Calculated properties

* Ru in P63/mmc, adsorbed F* on the (0001) facet, unreconstructed, with the B step (close-packed, with a triangular microfacet), on the vicinal (01-19) surface with terraces 10.5 Å wide on average, between A and B steps in turn, one F per 8.1 Å of step, with F at the step, bonded to 2 Ru of the step's edge: GGA-PBEsol height above the unrelaxed step edge 1.32 Å, offset from the unrelaxed step edge towards the lower terrace 0.59 Å, shortest F-Ru distance 2.07 Å
* Cu in Fm-3m, adsorbed atomic Cl on the (111) surface, unreconstructed, with the B step (close-packed, with a triangular microfacet), on the vicinal (332) surface with terraces 11.7 Å wide, one Cl per 7.6 Å of step, with Cl at the step, bonded to 1 Cu of the step's edge and 1 Cu of the terrace: GGA-PBEsol height above the unrelaxed step edge 0.30 Å, offset from the unrelaxed step edge towards the lower terrace 2.22 Å, shortest Cl-Cu distance 2.25 Å